Simulation summary

r²SCAN run on Ge at the Σ5 (310)[001] symmetric tilt grain boundary in fcc Cu, substituting for Cu 2.7 Å from the boundary plane, one solute atom per 0.81 nm² (remark: this method missed its lab check) finished: segregation energy ΔE_seg from a bulk Cu substitutional site (negative if bound) = -0.09 eV